Compound	System	Theory	Remark	Result
amorphous Zn2SiO4	reaction Zn-O + H2 → Zn-H + H-O of one molecule with one Zn-O bond, at one 1.94 Å bond picked as typical, with the attacked Zn bonded to 4 O, and the leaving O to 1 Si and 2 Zn at angles of 101° and 134° to the bond, at the transition state	r2SCAN+rVV10	a learned potential made the glass; other bonds change too; reducing the cations instead may be far more favourable	imaginary vibrational frequency with the remaining glass atoms frozen 457 1/cm; separation between the Zn under attack and the departing O 2.58 Å; Zn(attacked)–H(attacking, from the molecule) distance 1.69 Å; H–H separation between the attacking and transferring atoms of the molecule 1.04 Å; distance of the transferred hydrogen atom from the leaving oxygen atom 1.17 Å
amorphous SiOCN network in which 11% of the atoms are hydrogen (simulation cell Si40O40N18C10H14)	reaction Si-N + HBr → Si-Br + H-N of one molecule with one Si-N bond, at one 1.69 Å bond picked for a low transition state, with the attacked Si bonded to 2 O and 2 N, and the leaving N to 1 H and 2 Si at angles of 117° and 135° to the bond, at the transition state	r2SCAN+rVV10	the glass is a bond-switching model; the highest of 2 saddles; the attacked bond doesn't fully break	imaginary vibrational frequency with the remaining glass atoms frozen 72 1/cm; separation between the Si under attack and the departing N 1.86 Å; Si–Br_mol distance at the attacked Si 2.83 Å; r(Br_mol···H_transferred) 3.63 Å; distance of the transferred hydrogen atom from the leaving nitrogen atom 1.03 Å
LaAlO3 (amorphous)	reaction Al-O + H2O → Al-OH + H-O of one molecule with one Al-O bond, at one 1.76 Å bond picked for a low transition state and for a low product, with the attacked Al bonded to 4 O, and the leaving O to 2 Al and 1 La at angles of 95° and 121° to the bond, at the transition state	r2SCAN+rVV10	a learned potential made the glass; other bonds change too; the attacked bond doesn't fully break	imaginary vibrational frequency with the remaining glass atoms frozen 317 1/cm; separation between the Al under attack and the departing O 1.81 Å; Al–O_mol distance at the attacked Al 2.53 Å; r(O_mol···H_transferred) 1.17 Å; distance of the transferred hydrogen atom from the leaving oxygen atom 1.23 Å
ZrSiO4 (amorphous)	reaction Zr-O + NH3 → Zr-NH2 + H-O of one molecule with one Zr-O bond, at one 1.93 Å bond picked for a low transition state and for a low product, with the attacked Zr bonded to 7 O, and the leaving O to 2 Zr at an angle of 116° to the bond, at the transition state	r2SCAN+rVV10	a learned potential made the glass; other bonds change too; the attacked bond doesn't fully break	imaginary vibrational frequency with the remaining glass atoms frozen 869 1/cm; separation between the Zr under attack and the departing O 2.05 Å; Zr–N_mol distance at the attacked Zr 2.45 Å; r(N_mol···H_transferred) 1.32 Å; distance of the transferred hydrogen atom from the leaving oxygen atom 1.16 Å
sp²-bonded amorphous phase of BN	reaction B-N + HCl → B-Cl + H-N of one molecule with one B-N bond, at one 1.44 Å bond picked for a low transition state, with the attacked B bonded to 3 N, and the leaving N to 3 B at angles of 106° and 112° to the bond, at the transition state	r2SCAN+rVV10	the glass is a bond-switching model; the highest of 2 saddles	imaginary vibrational frequency with the remaining glass atoms frozen 412 1/cm; separation between the B under attack and the departing N 1.50 Å; B–Cl_mol distance at the attacked B 3.21 Å; r(Cl_mol···H_transferred) 1.48 Å; distance of the transferred hydrogen atom from the leaving nitrogen atom 1.39 Å
As2Se3 (amorphous)	reaction As-As + HCl → As-Cl + H-As of one molecule with one As-As bond, at one 2.53 Å bond picked for a low product, with the attacked As bonded to 2 Se and 1 As, and the leaving As to 1 Se and 2 As at angles of 85° and 95° to the bond, at the transition state	r2SCAN+rVV10	a learned potential made the glass	imaginary vibrational frequency with the remaining glass atoms frozen 897 1/cm; distance d between the As at the site of attack and the leaving As 3.03 Å; As–Cl_mol distance at the attacked As 2.78 Å; r(Cl_mol···H_transferred) 1.70 Å; distance of the transferred hydrogen atom from the leaving arsenic atom 1.83 Å
TiSi2O6 (amorphous)	reaction Si-O + NH3 → Si-NH2 + H-O of one molecule with one Si-O bond, at one 1.61 Å bond picked as typical, with the attacked Si bonded to 4 O, and the leaving O to 2 Si at an angle of 134° to the bond, at the transition state	r2SCAN+rVV10	a learned potential made the glass; other bonds change too; the attacked bond doesn't fully break	imaginary vibrational frequency with the remaining glass atoms frozen 196 1/cm; separation between the Si under attack and the departing O 1.80 Å; Si–N_mol distance at the attacked Si 2.38 Å; r(N_mol···H_transferred) 1.81 Å; distance of the transferred hydrogen atom from the leaving oxygen atom 1.00 Å
amorphous SiOₓ with x = 1.5 (modelled as Si44O66)	reaction Si-Si + H2 → Si-H + H-Si of one molecule with one Si-Si bond, at one 2.34 Å bond picked as typical, with the attacked Si bonded to 2 O and 2 Si, and the leaving Si to 4 Si at angles of 96°, 97° and 104° to the bond, at the transition state	r2SCAN+rVV10	the glass is a bond-switching model; other bonds change too	imaginary vibrational frequency with the remaining glass atoms frozen 612 1/cm; distance d between the Si at the site of attack and the leaving Si 2.68 Å; Si(attacked)–H(attacking, from the molecule) distance 1.76 Å; H–H separation between the attacking and transferring atoms of the molecule 1.28 Å; distance of the transferred hydrogen atom from the leaving silicon atom 1.68 Å